DFT results

An In atom (neighbours O at 2.09, 2.12, 2.20, 2.28 and 2.40 Å; nearest metal Zn at 3.21 Å; 2.24 Å from the defect) at an O vacancy (charge +1; the missing O was bonded to 2 In and 1 Ga; nearest metals Ga at 1.8 Å, In at 2.2 Å, In at 2.2 Å, Ga at 3.3 Å and Ga at 3.5 Å) in amorphous multicomponent oxide with In, Ga and Zn cations in a mole ratio of 1:1:2 was studied in HSE06 on r2SCAN geometries (remark: a learned potential made the glass; it may ionize in a larger cell; this form is never the stable one in HSE06), where its site-projected s spin magnetisation (PAW sphere) equals 0.036 electrons, its p-projected spin density integrated over the atomic PAW sphere equals 0.022 electrons and its spin-up minus spin-down d occupation in the atom's PAW sphere equals 0.008 electrons.

Within PBEsol, interstitial Co in HfO2 (space group Pca21) (in the lowest form on its migration path) (remark: the supercell may bias an open shell's anisotropy; not checked against measurements) is found to have a lowest principal value of the force dipole tensor at defect charge q = +3, Fermi level at the top of the valence band (positive when it dilates the crystal) of 11.2 eV, a second-largest principal value of the elastic dipole tensor P_ij at q = +3 with the Fermi level at the valence band edge (positive sign for expansion) of 13.9 eV and a largest eigenvalue of the defect force-dipole tensor at charge +3, with the Fermi level at the valence band edge (positive when the defect expands the lattice) of 33.4 eV.